DFT results

At the r²SCAN level, MgGaSbS in #160 (at the lattice parameters of CdGaSbS) shows a calculated direct band gap of 1.265 eV.

At the GGA-PBEsol level, Au2PbGa2 in #194 shows a frequency of the lowest Γ-point optical mode (negative values denote imaginary frequencies) of 23.93 1/cm.

According to r²SCAN, Ti2MnPt2CuIn2 in #115 (at the lattice parameters of Ti2MnPt2CuAl2) has a single-crystal elastic constant C33 of 325.6 GPa, a single-crystal elastic constant C44 of 141.1 GPa, a Voigt-Reuss-Hill Poisson ratio ν_VRH of 0.365, a polycrystalline longitudinal elastic wave velocity vl of 5.622 km s⁻¹, an aggregate shear-wave velocity VS of 2.589 km s⁻¹ and a Debye temperature from elastic constants of 360.6 K.

At the HSE level, Ga2AlAs2P in #156 shows a me* of 0.17 m₀.

According to PBEsol+SOC, FeAu in R-3m (spins ferromagnetic) has a calculated energy gap of 0.00 eV.

Experiment gives Cu2CdSiS4 (orthorhombic, Pmn21) at ambient pressure a band gap of 2.45 eV. According to HSE12, Cu2CdSiS4 in Pmn21 (at 2.5 GPa) has a calculated energy gap of 2.88 eV.

According to MACE-MPA-0 (machine-learned potential), Sr4Sn3O10 in #139 (+2.4% (100) biaxial strain, out-of-plane dimension fixed) has a strain energy Es of 15.38 meV atom⁻¹ and an avg. in-plane stress (+ = tension) of 6.606 GPa.

According to HSE, NiFe3O6 in #65 (remark: not the ground state) has a D(E) averaged from about 0.2 eV below to about 0.2 eV above EF of 0.102 states/eV per atom, a spin polarization near EF of -100 % and a maximum atom-resolved spin moment of 2.625 Bohr magnetons.

At the GGA-PBEsol level, Al2V3Mo2 in #166 shows a D(E) averaged from about 0.2 eV below to about 0.2 eV above EF of 0.739 states/eV per atom, an isotropic shear modulus μ (Hill approximation) of 72.45 GPa, a Young's modulus (Voigt–Reuss–Hill average) of 193.0 GPa, a single-crystal elastic constant C11 of 314.3 GPa, a single-crystal elastic constant C12 of 148.2 GPa and a single-crystal elastic constant C13 of 121.1 GPa.

At the TPSS level, Ga3Al3N5P in #25 shows a reflectance at 589 nm of 19.17 %, a refractive index n (λ = 589 nm) of 2.553, a k (589 nm) of 0.097, a refractive index n (λ = 193 nm) of 2.496 and a k (193 nm) of 1.928.

According to rVV10, MoReS2Te2 in #8 has a D(E) averaged from about 0.4 eV below to about 0.4 eV above EF of 0.303 states/eV per atom, an isotropic shear modulus μ (Hill approximation) of 27.78 GPa, a Young's modulus (Voigt–Reuss–Hill average) of 69.95 GPa and a Voigt-Reuss-Hill Poisson ratio ν_VRH of 0.259.

At the PET-OMat-S (machine-learned potential) level, Mg3Be4S3Te4 in #160 (remark: without LO-TO splitting) shows a top zone-centre optical mode of 599 1/cm.